Calculated properties

Within HSE06@PBE, GeSiO4 [Fmmm] (on the lattice of SnSiO4) is found to have a theoretical smallest direct gap of 3.189 eV.